Computed values

According to r²SCAN, ordered K₁.₅Rb₀.₅AgBi (space group Pm) has an average ε∞ of 7.288 and an orientationally averaged refractive index in the long-wavelength limit of 2.700.
At the PET-OMat-S (machine-learned potential) level, MgSc2Ga (space group P4/mmm) (remark: doubtful: it relaxed to a cell whose proportions differ from the given one's by over 8%) shows a second-order elastic constant C44 of 66.59 GPa, a Hill-averaged Poisson ratio of 0.289, a longitudinal wave speed cL in a polycrystal of 5.243 km/s, a polycrystalline transverse sound velocity of 2.854 km/s and a ΘD (elastic) of 345.9 K.